Crystal & Symmetry & Method & Remark & Result \\
\hline
Ag₂Rb₂SiS₄ & C2/c, No. 15 & r2SCAN+rVV10 & - & rubidium 4p occupation number per atom 6.0; VBM-referenced center of mass of the occupied Rb 4p partial DOS -10.53 eV; silver 4d occupation number per atom 9.8; VBM-referenced center of mass of the occupied Ag 4d partial DOS -3.07 eV; silicon 3p occupation number per atom 2.2; sulfur 3p occupation number per atom 4.9 \\
Sn₂PdNiTi₂ & Pm, No. 6 & DFT (r2SCAN) & - & m_h* along b 1.1 m_0; hole effective mass along the a axis 1.5 m_0; out-of-plane hole effective mass (⊥ ab) 7.4 m_0 \\
Ga₂Au₃Ba & Cmcm, No. 63 & DFT (r2SCAN) & - & D(E_F) 0.47 per eV per atom \\
HfTaB2 & Amm2 & DFT (r2SCAN) & metallic, and in good metals electrons carry most of the heat & κ_e (Wiedemann–Franz, 300 K) 58 W m⁻¹ K⁻¹; B/G 1.24; longitudinal wave velocity 6.21 km/s; S-wave velocity V_S 3.87 km/s; v_m 4.26 km/s; Debye temperature θ_D 555 K; minimum lattice contribution to the thermal conductivity 1.5 W m⁻¹ K⁻¹ \\
NaPmIn2I6 & R3 & r2SCAN+rVV10 & - & minimum Pm–I interatomic distance 3.07 Å; minimum Na–I interatomic distance 3.12 Å; minimum In–I interatomic distance 3.46 Å \\
Rh₄Ca₃Ge₄ & Immm, No. 71 & DFT (r2SCAN) & - & plasma frequency 3.49 eV; √⟨v_F²⟩ 4.67 ×10⁵ m/s; product of electrical resistivity ρ and carrier mean free path λ 20.3 ×10⁻¹⁶ Ω m²; ω_p,min 2.62 eV; maximum plasma frequency 4.51 eV; ρ_0λ along the best axis 13.3 ×10⁻¹⁶ Ω m² \\
UTl₂F₈ & I4/mmm, No. 139 & hybrid DFT (HSE06) & - & theoretical band gap 2.8 eV \\
C₁₁H₁₈O₄ & P-1, No. 2 & r2SCAN+rVV10 & - & mean Bader charge on carbon atoms 0.37 e; mean Bader charge on hydrogen atoms 0.04 e; mean Bader charge on oxygen atoms -1.19 e \\
AuRuNb₆ & Pm-3, No. 200 & DFT (r2SCAN) & - & shear modulus 87.6 GPa; tensile modulus 231 GPa; Poisson's ratio σ 0.32; volumetric mass density 10.2 g/cc; bulk modulus 208 GPa; Ranganathan–Ostoja-Starzewski anisotropy index 0.64 \\
NbTaLaGe₂ & I-4m2, No. 119 & DFT (r2SCAN) & - & absorption cross section per unit volume of a small sphere in water from 400 to 700 nm 12 μm²/μm³; absorption cross section per unit volume of a small sphere in water from 700 to 1350 nm 4.3 μm²/μm³ \\
FrAu & Pm-3m & DFT (r2SCAN) & - & hull distance 8 meV atom⁻¹; volumetric mass density 8.52 g/cc; formation enthalpy with spin-orbit coupling -0.258 eV per atom \\
Li4VTe3O12 & P2 & DFT (r2SCAN) & - & mean Bader charge on lithium atoms 0.91 e; mean Bader charge on vanadium atoms 2.21 e; mean Bader charge on tellurium atoms 3.08 e; mean Bader charge on oxygen atoms -1.26 e \\